## Al4PAs3 in P3m1
SevenNet-0 (machine-learned potential) results
heat of formation: -0.52 eV per atom

## ordered Ba₀.₅Ca₀.₅Sb₂ in Pm, +1.6% isotropic strain within the (001) plane
PET-OMat-S (machine-learned potential) results
average volume per atom: 33.6 Å³/atom

## Zn₂MgO₃ in P3m1, +0.75% isotropic strain within the (0001) plane
rigid-ion Morse (force field) results
remark: without LO-TO splitting
highest Γ-point phonon frequency: 676 1/cm

## CuKO in I4/mmm
r²SCAN+D3(BJ)-ATM+SOC results
remark: doubtful
electron band mass: 0.55 m_e

## antiperovskite SnCa₃O, applied [001]–[110] shear of +3.6%
LDA results
strain energy: 4.864 meV per atom
shear component of the stress tensor: 2.083 GPa

## KTe₂Se₆ in R-3m
LDA results
average volume per atom: 32.2 Å³/atom

## AlNi in Amm2, Amm2 symmetry before relaxation
PBE results
a-axis lattice constant: 3.579 angstrom
unit-cell edge length b: 7.583 angstrom
lattice parameter c: 7.344 angstrom
density: 5.710 g cm⁻³
nearest-neighbor distance averaged over all atoms: 2.470 angstrom
closest interatomic contact involving nickel: 2.358 angstrom
experimental value: AlNi (Pm-3m): density 5.9 g/cm³ (298 K)

## Mn5Fe5B4Si2 in Cm
PET-OMat-S (machine-learned potential) results
average volume per atom: 9.9 Å³/atom